HISS predicts that the nitrogen-hydrogen pair (N_i–H_i) in 4H-silicon carbide (net spin 1 μB at charge +1 and 0 μB at charge 0) (remark: such values missed their lab check) has an energy released on relaxing charge state +1 from the equilibrium geometry of charge state 0 to its own of 0.55 eV, a Huang–Rhys factor for lattice relaxation after the charge-state change 0 → +1, evaluated in charge state +1 of 6.2, an effective phonon energy at charge +1, +1/0 configuration coordinate of 85 meV, an energy released on relaxing charge state 0 from the equilibrium geometry of charge state +1 to its own of 0.57 eV, a Huang–Rhys factor for lattice relaxation after the charge-state change +1 → 0, evaluated in charge state 0 of 6.1 and an effective phonon energy at charge 0, +1/0 configuration coordinate of 90 meV.